First-principles data

r2SCAN gives substitutional Sb on the Se site in Cl2Ni3O10Se4 (space group C2/m, no. 12) (substituted fraction x = 1/8) (remark: not the ground state) a calculated largest gap near E_F of 1.798 eV and a calculated E_LUMO − E_HOMO of 0.381 eV.
r2SCAN predicts that Ir2SiZr(001) (space group Cmcm, no. 63) (10.3 Å thin film) has a mean nearest-neighbor separation of 2.435 Å, a separation of the film's two opposite outermost atomic planes of 9.507 Å and a shortest nearest-neighbor distance of 2.297 Å.